Compound; Symmetry; Method; Energy difference between the n-type and p-type doping limits [eV]
Li2Mg3Ge2Se8; P21; derived from HSE06, and from the study of doping limits (r2SCAN, against HSE06's band edges); 0.53
Li6ZnGeSi2Te2Se8; C2; derived from HSE06, and from the study of doping limits (r2SCAN+rVV10, against HSE06's band edges); 0.66
MgAl2Te4; Pc; derived from HSE06, and from the study of doping limits (r2SCAN+rVV10, against HSE06's band edges); 1.36
Mg3HgSe4; Pmn2_1; derived from HSE06, and from the study of doping limits (r2SCAN+rVV10, against HSE06's band edges); 2.20
KSr2NF2; P-3m1; derived from HSE06, and from the study of doping limits (r2SCAN, against HSE06's band edges); 0.78
Li12HgCd5S12; Cmm2; derived from HSE06, and from the study of doping limits (r2SCAN+rVV10, against HSE06's band edges); 0.53
Al2Si34C35O; Amm2; derived from HSE06, and from the study of doping limits (r2SCAN, against HSE06's band edges); 1.06
NaMg2GaTe4; I-4; derived from HSE06, and from the study of doping limits (r2SCAN+rVV10, against HSE06's band edges); 0.37
Li3NbS4; I-43m; derived from HSE06, and from the study of doping limits (r2SCAN+rVV10, against HSE06's band edges); 1.33
CsZn4Al5Te12; P1; derived from HSE06, and from the study of doping limits (r2SCAN+rVV10, against HSE06's band edges); 1.14
ZnSc4In2SnS12; P2_1; derived from HSE06, and from the study of doping limits (r2SCAN, against HSE06's band edges); 0.57
Si34B2C35O; Pmm2; derived from HSE06, and from the study of doping limits (r2SCAN, against HSE06's band edges); 0.81
LiAgCuMg4In2AlS10; P2_1; derived from HSE06, and from the study of doping limits (r2SCAN, against HSE06's band edges); 0.97
Li2MgSiTe3Se; Pc; derived from HSE06, and from the study of doping limits (r2SCAN, against HSE06's band edges); 0.74
CsGaSb4Si2Se12; Cc; derived from HSE06, and from the study of doping limits (r2SCAN+rVV10, against HSE06's band edges); 0.55
Li3CuGa2Al2Ge8N16; Pm; derived from HSE06, and from the study of doping limits (r2SCAN, against HSE06's band edges); 0.88
Ge4Te3S; P2/c; derived from HSE06, and from the study of doping limits (r2SCAN+rVV10, against HSE06's band edges); 0.57
Ag2MgGeO4; I-4; derived from HSE06, and from the study of doping limits (r2SCAN, against HSE06's band edges); 1.42
Mg3Ga8Al2Sn3P16; Pmn2_1; derived from HSE06, and from the study of doping limits (r2SCAN, against HSE06's band edges); 0.49
NaSbO2; C2/c; derived from HSE06, and from the study of doping limits (r2SCAN, against HSE06's band edges); 1.23
Sm2ZnNiO6; P2_1/c; derived from HSE06, and from the study of doping limits (r2SCAN, against HSE06's band edges); 1.22
IrAsTe; P213; derived from HSE06, and from the study of doping limits (r2SCAN+rVV10, against HSE06's band edges); 1.19
Mg4InGa7Te16; P-4; derived from HSE06, and from the study of doping limits (r2SCAN, against HSE06's band edges); 0.76
BaSrSmGaS5; Ima2; derived from HSE06, and from the study of doping limits (r2SCAN, against HSE06's band edges); 1.12